Computed values

Ca2FeO3Cl [P4/nmm] was studied in r2SCAN+U, where its magnetic moment equals 0.00 μ_B/atom.
Ra4YMn3O12 [R-3m, No. 166] was studied in r2SCAN+U, where its magnetic moment equals 0.40 μ_B/atom.
Within r²SCAN, MnGeO [Pmn2_1, No. 31] is found to have a magnetic moment of 1.32 μ_B/atom.
Within r2SCAN+rVV10, VTeSe [P-1] is found to have a magnetic moment of 0.00 μ_B/atom.
Within r²SCAN, Yb2BiO2(AsO4) [Cmc2_1, No. 36] is found to have a magnetic moment of 0.03 μ_B/atom.
CsHgNiF6 [Imma] was studied in r2SCAN+U, where its magnetic moment equals 0.00 μ_B/atom.
Within r2SCAN+rVV10, La4GeBi2 [I-42d, No. 122] is found to have a magnetic moment of 0.24 μ_B/atom.
Within r²SCAN, La2FeSn2 [C2/m, No. 12] is found to have a magnetic moment of 0.00 μ_B/atom.
Within r2SCAN+U, TlU3O9 [Cmmm, No. 65] is found to have a magnetic moment of 0.00 μ_B/atom.
Ti2NbFe9 [R-3m, No. 166] was studied in r²SCAN, where its magnetic moment equals 1.48 μ_B/atom.
Rb2SrPaTe4 [P2/m] was studied in r2SCAN+rVV10, where its magnetic moment equals 0.00 μ_B/atom.
Within r2SCAN+rVV10, La12Co5Rh [C2/m, No. 12] is found to have a magnetic moment of 0.05 μ_B/atom.